First-principles data

Task: estimate the r2SCAN+rVV10 result for InSiS3 in R-3, rhombohedral.
Answer: volume 21.7 Å³/atom

Task: estimate the r²SCAN result for a (1 0 -2)-oriented surface of double perovskite LiNd2OsO6.
Answer: specific surface energy 1.16 J m-2

Task: estimate the r²SCAN result for AlGeTe3 in R-3, rhombohedral.
Answer: shear modulus of elasticity 14 GPa and Young's modulus 34 GPa

Task: estimate the perturbation theory (r2SCAN) result for the silver cadmium tin telluride Ag2CdSnTe4 in I-4, tetragonal (temperature: 900, bands: hse06, carriers: electrons, doping: 19).
Answer: electronic dielectric constant supplied to AMSET 11.2

Q: What does r²SCAN give for Ca3Pt4Al7 intermetallic in C2/m, monoclinic?
A: The magnetization M is 0.00 μB per atom.

When Sr2Nb2O7 ((110) layered perovskite, Cmc21) is measured, the band gap is 4.1 eV. When Sr2Nb2O7 (Cmc21) is measured, the density is 5.206 g/cm³ (from XRD lattice parameters). When Sr2Nb2O7 (layered perovskite, Cmc21) is measured, the band gap is 4.0 eV.
Task: estimate the r2SCANh result for the strontium niobium oxide Sr2Nb2O7 in Cmcm, orthorhombic.
Answer: theoretical direct band gap 3.68 eV, bandgap calculated with spin–orbit coupling (SOC) 3.67 eV, ρ 5.14 g/cm^3 and energy above the convex hull of competing phases -6 meV/atom

Q: What does Ziman's formula (on r2SCAN's electron-phonon coupling, with PBEsol's spin-orbit correction) give for Ti5Sn3 intermetallic in P6_3/mcm, hexagonal?
A: The relative increase in electron-phonon resistivity with temperature at 300 K in r²SCAN (spin-orbit correction included, if any) is 0.361 % per K.

Task: estimate the r²SCAN result for the yttrium aluminum oxide Y4Al4O11 in P1, triclinic.
Answer: electronic contribution to the dielectric constant from r2SCAN 4.64

Q: What does r2SCAN+U give for CrVO4-type TiPO4 in Cmcm, orthorhombic?
A: The ρ is 3.50 g/cm^3 and the energy above the convex hull of competing phases is -45 meV/atom.

Q: What does strained cells' stresses (r2SCAN) give for Cu2Al2TeS3 in C2, monoclinic?
A: The longitudinal elastic modulus (AMSET input) is 124 GPa.

Task: estimate the r2SCAN, Reuss's bound at 300 K result for RuIr2 in Immm.
Answer: r2SCAN-calculated K_Reuss at 300 K 353.6 GPa

Q: What does r²SCAN give for Rh2O3(II)?
A: The highest principal lattice thermal conductivity (LTC) at 300 K from an r2SCAN phonon BTE calculation is 51.94 W m-1 K-1.